PET-OMAD-S (machine-learned potential) predicts that Cs2Sr2SbAs (P4mm) has a bulk modulus of 17 GPa.
MACE-MPA-0 (machine-learned potential) predicts that Mg3CdB8 (P6/mmm, No. 191) has a bulk modulus of 168 GPa.